Simulation summary

Q: What does AM05 give for Zr2In2Ag2Te3Se3 (Pm) (remark: doubtful: it includes the strain energy of another functional's geometry)?
A: The E_mix (ref. AgInZrTe3 and AgInZrSe3, both P21/m) is 30.38 meV atom⁻¹.